Computed values

According to rev-vdW-DF2, solid Cr(CH2SiMe3)4 (CH2SiMe3 has SMILES C[Si](C)(C)[CH2-]) (molecular crystal, space group C2/c, 2 formula units per primitive cell, an ordered model of a disordered crystal) has a mean bond length ⟨d(Cr–C)⟩ of 1.990 angstrom, a shortest C···H contact between neighbouring molecules of 2.69 angstrom, a smallest intermolecular H–H separation of 2.25 angstrom and a shortest Si···H contact between neighbouring molecules of 3.37 angstrom.
At the DFT-r2SCAN level, a Zn atom (bonded to 4 O; 2.63 Å from the defect) at interstitial H (charge -1; as H on metal; nearest metals In at 1.9 Å, Ga at 2.0 Å, Zn at 2.6 Å, Ga at 3.1 Å and Zn at 3.4 Å) in amorphous InGaZnO4 (remark: such values missed their lab check; a learned potential made the glass; usually not the lowest form at this charge) shows a ⁶⁷Zn quadrupole coupling C_Q (eQV_zz/h) of 17.5 MHz and an asymmetry parameter of the nuclear quadrupole interaction of 0.79.
At the r2SCAN ΔSCF on r2SCAN+rVV10 geometries level, a surface Ru atom (bonded to 6 Al and 4 Ru, and to 3 C of the adsorbate; 0.3 Å above the adsorbate-free surface's top heavy atom) beside reacted thiophene (rearranged) on clean RuAl(110) (coverage 1.00 per nm²) (remark: its lab check passed, but had no case like this; other products may be lower) shows a ΔE$_{B}$(Ru 3d5/2) relative to the substrate line of 0.56 eV, an initial-state contribution to the substrate-referenced ruthenium 3d5/2 binding-energy shift of 0.71 eV and a ΔBE_final(Ru 3d5/2) vs. substrate peak of -0.15 eV.
According to rev-vdW-DF2//r2SCAN+rVV10, the etch step (*Si)2GeF2 + F(g) → (*Si)GeF3 + *Si• (F• breaking the Ge-Si back bond, from the Ge side; once the site has reacted with 1 F2) on Si$_{0.5}$Ge$_{0.5}$(100)(2×1) with one F per dimer atom (at a site where one Ge atom starts bonded to F at 1.72, F at 1.77, Si at 2.39, Si at 2.40 Å, 1.22 nm² cell) (remark: r2SCAN+rVV10 missed its lab check on barriers; a barrierless path may exist; a lower path may exist; one random arrangement of the alloy; semilocal DFT tends to lower or remove radicals' barriers; the etchant has already bound at the start; the path was followed in a higher electronic state; the saddle may be that of another motion) has a transition-state energy relative to the separated reactants of -2.85 eV.
According to DFT-PBEsol, Y on Si's site in diamond cubic Si [Fd-3m] (charge -1, Y relaxed off the site) (remark: from a small supercell, whose images affect the defect strongly; rough, as it relaxed to another structure than r2SCAN's; that move may be an artifact of one k-point; rough, as its distortion may be an artifact of one k-point) has an Y–Si distance (4th nearest Si among the neighbors of Y and of its original site) of 2.91 angstrom, a longitudinal spring constant between yttrium and its 4th nearest silicon atom among the neighbors of its relaxed and initial positions of 3.3 eV/Å², an Y–Si distance (5th nearest Si among the neighbors of Y and of its original site) of 2.95 angstrom and a longitudinal spring constant between yttrium and its 5th nearest silicon atom among the neighbors of its relaxed and initial positions of 2.6 eV/Å².
At the HSE06 on r2SCAN geometries level, a Ga atom (with a share of the trapped electrons; neighbours O at 1.86, 1.88 and 1.95 Å; nearest metal Zn at 2.34 Å; 2.62 Å from the defect) at interstitial H (charge -1; as a hydroxyl; nearest metals Zn at 2.3 Å, Zn at 2.4 Å, Ga at 2.5 Å, Ga at 2.6 Å and In at 2.6 Å) in amorphous oxide with a metal composition of In:Ga:Zn = 3:1:1 (remark: such values missed their lab check; a learned potential made the glass; it may ionize in a larger cell; metals trap two of the electrons, and in HSE06 such forms are almost never as stable as charge +1) shows a ⁷¹Ga quadrupole coupling constant (C_Q) of -27.4 MHz and an asymmetry parameter of the nuclear quadrupole interaction of 0.77.
At the r2SCAN+rVV10 level, a short-circuited TiB$_{2}$(0001)/Al$_{0.75}$Sc$_{0.25}$N(0001)/TiB$_{2}$(0001) capacitor with a wurtzite film and B-terminated electrodes (8 cation planes thick, ordered alloy with zigzag chains of the rarer cation, AlB2-type TiB2 strained to fit the film, abrupt single-domain model, planes counted from the interface that the polarization points away from) (remark: not checked against measurements; the electrode is strained by up to 6.8%) shows a polar cation–anion offset (out of plane, cation plane no. 7) of 0.57 angstrom and a polar cation–anion offset (out of plane, cation plane no. 8) of 0.60 angstrom.
At the PBE0-D3(BJ)//ωB97X-D3(BJ) level, the reaction Ru(O$_{2}$CH)$_{2}$(g) + e⁻ → Ru(O$_{2}$CH)(g) + O$_{2}$CH⁻(g) (remark: not checked against measurements) shows a thermodynamic energy threshold E$_{thr}$ at 0 K of 1.05 eV.